compound	symmetry	functional	density [g/cm³]	energy above competing phases [meV/atom]	cohesive energy [eV/atom]
KSiTe2	Fmm2	r2SCAN	3.48	40	3.11